PBEsol on HSE06 geometries gives the V$_{\mathrm{O}}$-V$_{\mathrm{Sn}}$ complex in rutile tin dioxide [P4$_{2}$/mnm, No. 136] (charge -1, spin 1/2, about C1 symmetry, nucleus: Sn with 6 O at 2.02 to 2.08 Å, 3.93 Å from the atom with the most spin) (remark: the isotropic part lacks core polarization) an isotropic ¹¹⁹Sn hyperfine coupling a of 32.4 MHz and an axial ¹¹⁹Sn hyperfine coupling b (A∥ = a + 2b) of -0.42 MHz.